Calculated properties

tetragonal Rh₂LaCa (#123), neutral Rh(La) defect, 32-atom supercell, elemental reference states
functional: MS-PBEl
remark: doubtful: it includes the strain energy of another functional's geometry
ΔEf: 2.9 eV

orthorhombic Pd₂Ge₃(001) surface (#62), 12.6 Å slab
functional: vdW-DF2
remark: doubtful: it includes the strain energy of another functional's geometry
E_surf: 0.9 J/m²

rhombohedral LuFrSe₂(112̄0) surface (#166), 10.3 Å slab
functional: PBEsol
E_surf: 0.5 J/m²

tetragonal BaNa₂SiSe₄(100) surface (#121), 11.1 Å slab
functional: HSE06
E_surf: 0.3 J/m²

triclinic Cu₅Pt₄Ge (#2)
functional: N12
remark: doubtful: it includes the strain energy of another functional's geometry
heat of formation: -0.3 eV per atom

orthorhombic Cu₂Pd₅Sb (#69), Bi(Sb) defect, on 1 of 4 sublattice sites
functional: mBEEF
remark: doubtful: it includes the strain energy of another functional's geometry
substitution energy: 1.0 eV

tetragonal ScYSb(100) surface (#129), 10.7 Å slab
functional: PBEsol
E_surf: 1.3 J/m²

tetragonal IrSrGe₃ (#107), neutral V(Ir) defect, 25-atom supercell, elemental reference states
functional: BEEF-vdW
remark: doubtful: it includes the strain energy of another functional's geometry
ΔEf: 1.9 eV

Sn₂ZnY, (100)-oriented slab, ≈9 Å thick, Sn → Si substitution at the outermost Sn sites
functional: SG4
electronic DOS in a window of about ±0.2 eV centered on the Fermi energy: 0.424 states/eV per atom

hexagonal GaV₃C₂ (#194)
functional: r2SCAN
electronic DOS in a window of about ±0.4 eV centered on the Fermi energy: 0.520 states/eV per atom

β-selenious anhydride, Nb(Se) defect (site 1 of 2), on 1 of 8 sublattice sites
functional: r2SCAN+rVV10
remark: doubtful
largest local spin magnetic moment μ_spin: 0.430 Bohr magnetons

orthorhombic Ga₂In₂V (#69)
functional: PBEsol
heat of formation: 0.0 eV per atom